Relaxed structures from a DFT study of a Si dangling bond (backed by two O and one Si) near the interface of SiO2 on Si(001) (model 2)

They can include metastable forms and reference structures, such as a clean host or a free molecule. Learned potentials proposed many of the starting structures, and made any amorphous part.

A reaction's end (ClH7O85Si167), relaxed in r2SCAN:
260
Lattice="12.1738 0 0 0 12.1738 0 0.0833 -0.0539 29.9199" pbc="T T T"
H 12.127 8.182 0.059
Si 9.071 6.956 0.232
O 7.871 7.993 0.615
Si 7.009 10.776 0.558
Si 4.096 5.268 0.674
Si 0.929 0.41 0.81
O 8.549 5.643 1.021
O 3.872 6.825 1.048
Si 10.028 3.026 1.088
Si 11.171 7.76 1.097
O 2.046 11.432 1.142
H 3.522 1.253 1.187
Si 0.003 4.096 1.21
Si 4.906 1.79 1.28
Si 10.903 11.648 1.258
Si 7.321 8.855 1.923
O 2.991 9.113 1.888
Si 6.147 0.071 2.239
Si 1.128 2.341 2.287
Si 8.723 4.601 2.267
Si 4.727 3.797 2.396
Si 3.546 7.662 2.412
Si 9.916 1.161 2.478
Si 12.056 6.066 2.461
Si 10.999 9.662 2.466
Si 2.515 10.576 2.454
Si 5.598 8.003 3.497
Si 7.936 0.668 3.647
Si 6.734 4.277 3.561
Si 9.034 9.188 3.612
Si 4.352 11.504 3.622
Si 2.945 3.017 3.683
Si 1.8 6.678 3.697
Si 10.285 5.456 3.833
Si 0.641 10.229 3.826
Si 11.648 1.816 3.868
Si 6.134 6.138 4.903
Si 3.676 1.174 4.974
Si 7.311 2.479 5.002
Si 9.644 7.354 5.041
Si 4.946 9.716 5.01
Si 8.499 10.992 5.013
Si 2.391 4.847 5.055
Si 0.052 12.112 5.123
Si 10.983 3.654 5.161
Si 1.228 8.432 5.161
Si 4.295 5.485 6.306
Si 1.897 0.568 6.413
Si 5.488 1.831 6.351
Si 9.121 3.037 6.425
Si 7.864 6.71 6.403
Si 11.508 7.89 6.426
Si 3.111 9.093 6.395
Si 6.711 10.362 6.398
Si 10.342 11.539 6.396
Si 0.623 4.274 6.49
Si 6.103 0.013 7.732
Si 4.891 3.664 7.711
Si 3.687 7.275 7.742
Si 9.748 1.193 7.753
Si 1.26 2.401 7.768
Si 8.511 4.878 7.757
Si 12.148 6.095 7.814
Si 7.288 8.537 7.763
Si 10.947 9.73 7.774
Si 2.493 10.921 7.763
Si 7.93 0.586 9.1
Si 11.594 1.776 9.108
Si 3.079 3.041 9.108
Si 6.702 4.25 9.115
Si 10.326 5.465 9.148
Si 1.84 6.717 9.114
Si 5.475 7.919 9.124
Si 9.118 9.122 9.117
Si 0.633 10.333 9.103
Si 4.302 11.571 9.111
Si 10.952 3.598 10.447
Si 2.454 4.877 10.446
Si 3.682 1.206 10.479
Si 7.303 2.391 10.454
Si 6.12 6.101 10.462
Si 9.736 7.321 10.483
Si 1.236 8.538 10.497
Si 4.883 9.758 10.481
Si 8.537 10.949 10.478
Si 0.036 12.133 10.499
Si 9.132 2.961 11.803
Si 0.609 4.247 11.765
Si 4.296 5.481 11.794
Si 7.925 6.732 11.846
Si 11.555 7.945 11.843
Si 6.71 10.37 11.831
Si 1.876 0.566 11.859
Si 5.5 1.791 11.851
Si 3.057 9.186 11.853
Si 10.376 11.504 11.854
Si 1.257 2.441 13.116
Si 8.519 4.824 13.083
Si 12.135 6.067 13.102
Si 3.721 7.333 13.114
Si 9.728 1.132 13.194
Si 4.921 3.658 13.154
Si 7.372 8.607 13.209
Si 6.045 12.128 13.248
Si 10.989 9.729 13.312
Si 2.449 10.946 13.334
Si 1.832 6.716 14.324
Si 11.614 1.788 14.433
Si 3.094 3.036 14.464
Si 6.755 4.264 14.512
Si 10.293 5.431 14.451
Si 5.541 7.966 14.497
Si 7.884 0.515 14.575
Si 9.151 9.172 14.703
Si 0.612 10.359 14.742
Si 4.285 11.498 14.739
Si 2.563 4.973 15.659
Si 7.41 2.434 15.829
Si 10.994 3.597 15.753
Si 6.378 6.206 15.79
Si 3.66 1.284 15.926
Si 9.434 7.118 15.865
Si 1.204 8.342 15.883
Si 12.163 0.151 16.015
Si 4.887 9.569 16.116
Si 8.499 11 16.151
O 7.891 6.659 16.42
Si 0.643 4.457 16.931
Si 4.237 6.045 16.987
Si 5.556 1.976 17.147
Si 11.573 7.279 17.052
Si 10.102 0.305 17.228
Si 9.359 2.63 17.155
Si 3.21 8.227 17.242
Si 1.811 0.914 17.345
O 12.162 5.838 17.557
Si 6.768 9.985 17.568
O 5.334 3.337 18.006
O 5.939 0.82 18.213
H 2.186 11.942 18.211
O 11.546 8.119 18.443
Si 1.5 3.008 18.525
O 9.14 3.434 18.596
Si 4.31 4.416 18.645
O 2.912 8.539 18.827
O 2.937 3.626 19.022
O 9.988 10.117 19.025
Si 5.952 11.615 19.04
O 9.001 7.718 19.07
Si 7.482 8.345 19.222
Si 10.349 8.598 19.379
Si 10.459 11.63 19.359
O 6.348 7.227 19.568
O 4.459 11.32 19.601
O 0.547 2.959 19.838
O 12.015 11.684 19.851
O 4.998 4.957 19.999
Si 8.914 3.233 20.192
O 6.9 11.801 20.335
O 7.918 1.988 20.409
Si 2.867 8.3 20.431
Si 5.399 6.393 20.625
O 7.707 9.253 20.603
O 9.552 12.129 20.607
O 2.274 0.029 20.777
O 3.994 7.193 20.833
O 10.327 2.88 20.886
O 1.379 7.848 20.892
O 10.901 8.569 20.892
Si 8.074 0.494 21.006
O 8.251 4.502 20.959
Si 3.58 11.244 20.958
Si 11.897 2.754 21.204
H 8.33 8.887 21.245
O 3.109 9.717 21.156
Si 0.707 12.096 21.168
H 6.495 9.322 21.583
Si 12.14 7.859 21.678
O 0.121 1.298 21.773
O 11.662 6.325 21.811
O 6.276 5.949 21.926
O 4.457 11.734 22.214
O 0.075 3.822 22.347
Si 7.324 4.757 22.283
O 0.606 10.966 22.291
H 7.949 0.446 22.464
Cl 5.707 8.947 22.578
O 6.602 3.36 22.714
Si 11.976 5.271 22.982
O 12.214 8.607 23.121
Si 12.18 10.175 23.546
O 8.226 5.208 23.56
O 1.129 5.788 23.725
Si 4.553 -0.014 23.765
O 4.942 1.552 23.751
O 10.669 10.718 23.789
Si 6.098 2.618 24.07
O 10.788 5.311 24.062
O 3.099 11.882 24.422
Si 9.384 4.788 24.62
O 9.518 3.175 24.729
O 5.652 11.384 24.652
O 7.307 1.833 24.829
O 8.16 10.68 24.783
O 0.937 10.425 24.856
O 5.486 3.762 25.024
O 3.247 5.258 25.007
O 5.637 6.383 25.024
Si 9.693 11.099 25.025
O 9.664 0.543 25.221
Si 1.659 5.421 25.194
O 6.343 8.908 25.257
Si 8.812 1.909 25.437
Si 6.703 10.455 25.435
Si 4.755 5.106 25.491
Si 2.353 10.93 25.485
O 0.992 3.992 25.62
O 3.285 9.668 25.896
O 9.126 5.459 26.075
Si 6.014 7.575 26.054
O 1.285 6.643 26.197
O 10.26 10.179 26.226
O 2.926 2.448 26.525
O 0.454 1.556 26.809
Si 1.394 2.904 26.762
O 7.304 7.184 26.938
O 2.111 11.717 26.874
O 8.744 2.221 27.018
O 4.751 7.825 27.03
O 4.743 5.12 27.109
O 6.689 10.73 27.051
H 3.632 2.594 27.165
Si 8.261 5.955 27.349
Si 3.677 8.982 27.323
O 11.96 8.489 27.486
Si 1.048 7.437 27.593
Si 11.087 9.872 27.568
Si 0.879 0.22 27.66
O 7.315 4.715 27.819
O 11.969 11.209 27.842
O 2.346 8.339 27.977
O 5.375 2.896 28.11
O 1.176 3.67 28.153
Si 5.757 4.476 28.17
O 4.407 10.039 28.319
O 5.338 0.305 28.371
Si 5.783 10.909 28.407
O 9.295 0.163 28.505
Si 8.841 1.717 28.533
O 9.191 6.495 28.567
O 0.879 6.262 28.716
O 9.973 9.786 28.767
Si 5.807 1.674 29.093
O 1.259 0.729 29.155
O 7.412 1.764 29.28
Si 1.296 4.783 29.295
O 9.811 2.676 29.402
O 5.474 5.125 29.614
Si 9.376 11.1 29.589
O 2.859 4.747 29.776

A reaction's end (ClH7O85Si167), relaxed in HSE06:
260
Lattice="12.1738 0 0 0 12.1738 0 0.0833 -0.0539 29.9199" pbc="T T T"
H 12.099 8.17 0.077
Si 9.047 6.939 0.225
Si 7.039 10.744 0.56
Si 4.112 5.245 0.686
O 7.834 7.916 0.694
Si 0.936 0.401 0.842
O 8.605 5.562 0.946
Si 10.055 3.002 1.112
O 3.892 6.793 1.087
Si 11.143 7.746 1.111
H 3.533 1.223 1.17
Si 4.921 1.751 1.248
Si 0.014 4.091 1.249
O 2.05 11.424 1.171
Si 10.917 11.635 1.288
O 2.989 9.094 1.905
Si 7.314 8.84 1.962
Si 6.158 0.045 2.232
Si 1.134 2.331 2.312
Si 8.738 4.586 2.253
Si 4.746 3.754 2.385
Si 3.546 7.648 2.432
Si 9.926 1.144 2.502
Si 12.046 6.066 2.484
Si 10.992 9.644 2.487
Si 2.518 10.557 2.472
Si 5.59 8.004 3.525
Si 6.742 4.269 3.551
Si 9.03 9.185 3.637
Si 4.36 11.491 3.626
Si 7.935 0.658 3.652
Si 2.961 3.001 3.687
Si 1.795 6.673 3.712
Si 10.272 5.456 3.84
Si 0.639 10.215 3.84
Si 11.651 1.81 3.888
Si 6.133 6.125 4.905
Si 3.683 1.16 4.979
Si 7.313 2.475 5.001
Si 4.942 9.714 5.03
Si 8.495 10.991 5.029
Si 2.394 4.834 5.054
Si 9.638 7.349 5.056
Si 0.052 12.101 5.135
Si 10.976 3.652 5.168
Si 1.225 8.424 5.178
Si 4.293 5.477 6.309
Si 1.899 0.559 6.418
Si 5.49 1.827 6.354
Si 9.117 3.03 6.431
Si 7.857 6.701 6.412
Si 11.502 7.883 6.437
Si 3.106 9.091 6.409
Si 6.708 10.359 6.413
Si 10.34 11.535 6.407
Si 0.622 4.268 6.49
Si 6.099 0.011 7.74
Si 4.886 3.657 7.715
Si 3.683 7.268 7.745
Si 9.744 1.188 7.761
Si 1.257 2.394 7.768
Si 8.504 4.87 7.764
Si 12.145 6.086 7.818
Si 7.282 8.529 7.77
Si 10.942 9.725 7.781
Si 2.487 10.918 7.774
Si 7.925 0.581 9.107
Si 11.591 1.771 9.111
Si 3.073 3.035 9.111
Si 6.692 4.245 9.12
Si 1.836 6.713 9.117
Si 5.467 7.916 9.128
Si 9.112 9.119 9.12
Si 0.625 10.329 9.11
Si 4.295 11.57 9.117
Si 10.321 5.457 9.15
Si 10.946 3.591 10.449
Si 2.447 4.872 10.447
Si 3.673 1.202 10.486
Si 7.292 2.385 10.458
Si 6.107 6.098 10.464
Si 9.732 7.317 10.479
Si 1.23 8.533 10.5
Si 4.874 9.756 10.483
Si 8.531 10.945 10.483
Si 12.201 12.129 10.503
Si 9.122 2.95 11.799
Si 0.601 4.246 11.766
Si 4.282 5.481 11.799
Si 7.917 6.734 11.835
Si 11.547 7.939 11.842
Si 6.7 10.37 11.83
Si 1.866 0.561 11.863
Si 5.49 1.788 11.859
Si 3.049 9.185 11.854
Si 10.369 11.502 11.859
Si 1.245 2.439 13.113
Si 8.511 4.823 13.058
Si 12.124 6.064 13.104
Si 3.701 7.334 13.12
Si 9.714 1.127 13.201
Si 4.907 3.658 13.156
Si 7.358 8.604 13.2
Si 10.983 9.723 13.309
Si 2.441 10.941 13.336
Si 6.04 12.124 13.256
Si 1.81 6.728 14.336
Si 11.601 1.794 14.432
Si 10.274 5.418 14.436
Si 3.074 3.04 14.464
Si 6.756 4.269 14.489
Si 5.529 7.962 14.491
Si 7.876 0.507 14.592
Si 9.135 9.169 14.687
Si 0.606 10.348 14.742
Si 4.276 11.493 14.741
Si 2.537 4.978 15.66
Si 7.413 2.453 15.812
Si 10.973 3.599 15.758
Si 6.367 6.199 15.775
Si 9.407 7.109 15.83
Si 3.653 1.288 15.919
Si 1.172 8.339 15.916
Si 12.152 0.145 15.994
Si 4.874 9.556 16.112
Si 8.487 10.973 16.163
O 7.876 6.656 16.4
Si 0.603 4.5 16.93
Si 4.233 6.023 16.975
Si 5.56 2.001 17.119
Si 11.499 7.302 17.066
Si 10.107 0.273 17.229
Si 9.353 2.608 17.167
Si 3.21 8.202 17.241
Si 1.789 0.929 17.316
O 12.113 5.871 17.571
Si 6.741 9.959 17.587
O 5.319 3.324 18.029
O 6.038 0.827 18.117
H 2.157 11.986 18.218
O 11.361 8.17 18.425
Si 1.459 3.015 18.484
O 9.144 3.39 18.62
Si 4.277 4.394 18.646
O 2.972 8.486 18.838
O 2.899 3.609 18.977
Si 6.009 11.66 18.996
O 9.89 10.177 19.199
O 8.884 7.816 19.288
Si 7.324 8.306 19.317
O 6.31 7.033 19.412
Si 10.488 11.667 19.395
Si 10.268 8.649 19.486
O 4.518 11.495 19.602
O 0.518 2.944 19.799
O 12.053 11.687 19.858
O 4.878 4.914 20.051
Si 8.933 3.266 20.226
O 7.056 11.832 20.206
O 7.92 2.055 20.518
Si 2.951 8.328 20.453
O 9.647 0.125 20.624
Si 5.403 6.337 20.592
O 2.311 0.052 20.805
O 10.349 2.96 20.929
O 4.109 7.268 20.895
O 1.46 7.899 20.913
O 10.986 8.597 20.915
Si 3.646 11.306 20.944
Si 8.127 0.535 21.009
O 8.271 4.549 20.968
O 3.254 9.762 21.088
Si 11.921 2.774 21.196
Cl 7.103 9.115 21.212
Si 0.739 12.112 21.177
Si 12.215 7.895 21.689
O 0.147 1.319 21.763
O 11.764 6.352 21.805
O 6.289 5.968 21.906
O 4.528 11.71 22.225
O 0.162 3.846 22.315
Si 7.347 4.791 22.293
O 0.636 10.99 22.303
H 7.942 0.378 22.452
O 6.608 3.411 22.738
Si 12.019 5.277 22.963
O 0.102 8.625 23.14
H 2.571 7.258 23.467
H 4.017 7.724 23.462
O 8.239 5.224 23.582
O 3.119 8.04 23.571
Si 12.235 10.19 23.563
O 4.987 1.561 23.735
Si 4.603 -0.002 23.763
O 1.145 5.782 23.77
O 10.723 10.72 23.821
O 10.803 5.292 24.006
Si 6.119 2.641 24.079
O 3.162 11.92 24.446
Si 9.416 4.788 24.615
O 5.73 11.384 24.597
O 9.544 3.177 24.742
O 7.33 1.869 24.84
O 8.209 10.607 24.808
O 0.993 10.461 24.863
O 5.536 6.368 24.957
O 6.303 8.865 24.979
Si 9.727 11.08 25.041
O 5.474 3.749 25.051
O 3.198 5.167 25.068
O 9.649 0.526 25.215
Si 1.619 5.377 25.252
Si 8.835 1.91 25.446
Si 6.716 10.379 25.361
Si 4.721 5.081 25.509
Si 2.393 10.979 25.502
O 0.916 3.964 25.649
Si 6.012 7.59 25.907
O 3.343 9.766 25.969
O 9.191 5.458 26.076
O 1.253 6.595 26.249
O 10.311 10.191 26.255
O 2.866 2.458 26.566
O 7.344 7.203 26.728
Si 1.336 2.904 26.808
O 0.398 1.565 26.883
O 2.105 11.786 26.871
O 8.786 2.205 27.031
O 4.841 7.902 26.969
O 6.636 10.54 26.989
O 4.75 5.141 27.12
H 3.571 2.597 27.203
Si 8.264 6.004 27.286
Si 3.729 9.001 27.337
O 12.009 8.498 27.527
Si 1.081 7.43 27.627
Si 11.121 9.87 27.601
Si 0.879 0.229 27.7
O 7.308 4.782 27.777
O 12.001 11.197 27.898
O 2.414 8.294 27.954
O 5.417 2.898 28.102
O 1.144 3.706 28.179
Si 5.772 4.485 28.165
O 5.479 0.275 28.303
O 4.43 10.018 28.398
Si 5.829 10.855 28.387
O 9.293 0.149 28.533
O 9.122 6.584 28.536
Si 8.875 1.712 28.55
O 0.913 6.286 28.779
O 9.997 9.782 28.787
Si 5.853 1.657 29.061
O 1.272 0.729 29.193
O 7.447 1.799 29.293
Si 1.304 4.795 29.337
O 9.856 2.648 29.426
O 5.482 5.109 29.616
Si 9.399 11.09 29.614
O 2.869 4.731 29.799

A reaction's end (ClH7O85Si167), relaxed in HSE06:
260
Lattice="12.1738 0 0 0 12.1738 0 0.0833 -0.0539 29.9199" pbc="T T T"
H 12.099 8.159 0.074
Si 9.042 6.941 0.23
Si 7.023 10.743 0.567
Si 4.105 5.253 0.684
O 7.833 7.924 0.697
Si 0.928 0.397 0.84
O 8.595 5.569 0.957
Si 10.043 3.002 1.109
O 3.896 6.802 1.088
Si 11.142 7.743 1.111
H 3.516 1.228 1.197
Si 0.004 4.088 1.236
O 2.044 11.424 1.174
Si 4.904 1.756 1.262
Si 10.908 11.631 1.29
O 2.989 9.097 1.91
Si 7.309 8.841 1.967
Si 6.151 0.05 2.237
Si 1.126 2.332 2.307
Si 8.732 4.586 2.258
Si 4.74 3.764 2.388
Si 3.545 7.651 2.435
Si 9.92 1.144 2.501
Si 12.044 6.061 2.479
Si 10.991 9.641 2.488
Si 2.514 10.559 2.476
Si 5.588 8.003 3.531
Si 6.738 4.27 3.555
Si 9.029 9.184 3.639
Si 4.356 11.493 3.631
Si 7.931 0.658 3.655
Si 2.954 3.005 3.686
Si 1.792 6.671 3.71
Si 10.271 5.454 3.84
Si 0.635 10.214 3.843
Si 11.647 1.81 3.885
Si 6.132 6.125 4.91
Si 3.679 1.164 4.979
Si 7.31 2.475 5.004
Si 4.941 9.715 5.033
Si 8.494 10.991 5.031
Si 2.391 4.835 5.056
Si 9.638 7.347 5.057
Si 0.049 12.102 5.135
Si 10.975 3.651 5.169
Si 1.224 8.422 5.178
Si 4.292 5.476 6.311
Si 1.897 0.561 6.418
Si 5.488 1.827 6.354
Si 9.116 3.029 6.433
Si 7.858 6.7 6.415
Si 11.502 7.882 6.439
Si 3.105 9.089 6.41
Si 6.708 10.358 6.415
Si 10.339 11.535 6.409
Si 0.62 4.268 6.492
Si 6.099 0.011 7.74
Si 4.886 3.657 7.716
Si 3.684 7.267 7.747
Si 9.744 1.189 7.764
Si 1.257 2.395 7.77
Si 8.507 4.869 7.768
Si 12.146 6.086 7.821
Si 7.283 8.528 7.773
Si 10.943 9.725 7.783
Si 2.486 10.918 7.773
Si 7.926 0.579 9.107
Si 11.592 1.773 9.114
Si 3.075 3.034 9.112
Si 6.694 4.244 9.122
Si 1.838 6.712 9.12
Si 5.469 7.914 9.13
Si 9.114 9.117 9.124
Si 0.627 10.33 9.111
Si 4.296 11.57 9.116
Si 10.324 5.456 9.155
Si 2.45 4.871 10.449
Si 3.677 1.201 10.486
Si 7.294 2.383 10.458
Si 10.952 3.591 10.456
Si 6.109 6.095 10.466
Si 9.734 7.315 10.484
Si 1.233 8.534 10.5
Si 4.876 9.756 10.482
Si 8.534 10.944 10.485
Si 0.031 12.131 10.505
Si 9.125 2.948 11.799
Si 0.61 4.244 11.774
Si 4.286 5.478 11.802
Si 7.918 6.728 11.841
Si 11.553 7.938 11.843
Si 6.701 10.368 11.829
Si 1.871 0.562 11.865
Si 5.493 1.786 11.86
Si 3.053 9.186 11.855
Si 10.372 11.501 11.86
Si 1.259 2.437 13.124
Si 8.509 4.815 13.064
Si 12.133 6.066 13.107
Si 3.708 7.334 13.117
Si 9.72 1.129 13.201
Si 4.912 3.655 13.161
Si 7.361 8.603 13.201
Si 10.991 9.722 13.31
Si 2.445 10.943 13.337
Si 6.043 12.122 13.255
Si 1.821 6.731 14.339
Si 11.61 1.791 14.432
Si 10.279 5.415 14.429
Si 3.09 3.035 14.482
Si 6.755 4.261 14.502
Si 5.532 7.96 14.492
Si 7.882 0.506 14.587
Si 9.141 9.167 14.683
Si 0.613 10.348 14.746
Si 4.28 11.495 14.743
Si 2.551 4.984 15.664
Si 7.413 2.438 15.825
Si 10.986 3.6 15.751
Si 6.371 6.199 15.781
Si 9.412 7.105 15.819
Si 3.674 1.282 15.944
Si 1.186 8.34 15.921
Si 12.162 0.145 15.999
Si 4.878 9.56 16.108
Si 8.498 10.977 16.154
O 7.884 6.653 16.396
Si 0.614 4.503 16.926
Si 4.241 6.031 16.988
Si 11.502 7.298 17.047
Si 10.115 0.277 17.229
Si 5.577 1.992 17.166
Si 9.364 2.609 17.153
Si 1.796 0.932 17.326
Si 3.222 8.211 17.258
O 12.118 5.872 17.564
Si 6.759 9.954 17.559
O 5.327 3.338 18.039
O 6.045 0.856 18.226
H 2.158 11.991 18.234
O 11.356 8.179 18.391
Si 1.466 3.026 18.486
O 9.146 3.399 18.601
Si 4.285 4.407 18.661
O 3.004 8.504 18.863
O 2.906 3.616 18.986
Si 6.012 11.631 19.003
O 9.894 10.182 19.184
O 8.898 7.834 19.335
Si 7.336 8.338 19.326
Si 10.497 11.667 19.395
O 6.35 7.047 19.459
Si 10.292 8.657 19.48
O 4.537 11.425 19.632
O 0.505 2.965 19.787
O 12.06 11.697 19.861
O 4.885 4.935 20.061
Si 8.921 3.229 20.198
O 7.061 11.714 20.269
O 7.9 1.998 20.425
Si 2.982 8.316 20.474
O 9.643 0.085 20.642
Si 5.431 6.346 20.621
O 2.328 0.028 20.807
O 7.069 9.107 20.754
H 7.135 10.075 20.766
O 10.327 2.88 20.9
O 4.147 7.284 20.942
O 11.089 8.656 20.865
Si 8.131 0.519 21.007
O 8.264 4.49 20.972
O 1.511 7.861 20.957
Si 3.655 11.279 20.976
Si 11.907 2.772 21.18
O 3.258 9.738 21.168
Si 0.752 12.117 21.179
Si 0.07 7.9 21.695
O 0.179 1.334 21.753
O 11.737 6.376 21.799
O 6.324 5.955 21.92
H 7.98 8.491 22.231
O 4.543 11.707 22.247
O 0.099 3.86 22.294
Si 7.332 4.731 22.291
O 0.638 11.009 22.316
H 7.937 0.416 22.453
O 6.537 3.36 22.669
Si 11.984 5.293 22.954
Cl 8.845 8.051 23.096
O 0.127 8.644 23.141
O 8.193 5.054 23.622
Si 12.217 10.206 23.565
Si 4.588 0 23.79
O 4.96 1.561 23.771
O 1.114 5.776 23.752
O 10.715 10.754 23.825
O 10.763 5.306 23.991
Si 6.11 2.64 24.059
O 3.138 11.898 24.443
Si 9.414 4.755 24.64
O 5.704 11.402 24.645
O 7.358 1.893 24.789
O 9.618 3.158 24.821
O 8.185 10.674 24.829
O 0.97 10.463 24.873
O 5.489 3.764 25.025
O 3.216 5.207 25.021
O 5.571 6.375 24.963
O 6.284 8.9 25.01
Si 9.719 11.089 25.054
Si 1.635 5.395 25.214
O 9.666 0.531 25.257
Si 6.709 10.404 25.394
Si 8.837 1.906 25.465
Si 4.731 5.096 25.483
Si 2.375 10.963 25.509
O 0.958 3.976 25.647
Si 6.02 7.602 25.91
O 3.3 9.704 25.923
O 9.18 5.464 26.081
O 1.272 6.614 26.22
O 10.295 10.167 26.248
O 2.895 2.434 26.556
O 7.348 7.232 26.747
Si 1.37 2.901 26.792
O 0.434 1.556 26.858
O 2.12 11.75 26.891
O 8.705 2.186 27.049
O 4.831 7.889 26.966
O 6.645 10.56 27.021
O 4.73 5.123 27.099
H 3.611 2.62 27.168
Si 8.257 6.016 27.288
Si 3.714 8.985 27.321
O 12.005 8.495 27.519
Si 1.076 7.423 27.608
Si 11.114 9.866 27.593
Si 0.884 0.222 27.693
O 7.293 4.798 27.773
O 11.989 11.201 27.872
O 2.405 8.287 27.958
O 5.42 2.898 28.104
O 1.174 3.681 28.177
Si 5.758 4.489 28.152
O 5.449 0.279 28.321
O 4.405 10.029 28.36
Si 5.806 10.861 28.399
O 9.283 0.147 28.541
O 9.121 6.58 28.543
Si 8.843 1.702 28.565
O 0.896 6.268 28.747
O 9.998 9.781 28.787
Si 5.833 1.66 29.076
O 1.26 0.72 29.19
O 7.427 1.777 29.331
Si 1.297 4.786 29.323
O 9.831 2.649 29.424
O 5.463 5.115 29.602
Si 9.39 11.083 29.615
O 2.853 4.745 29.813
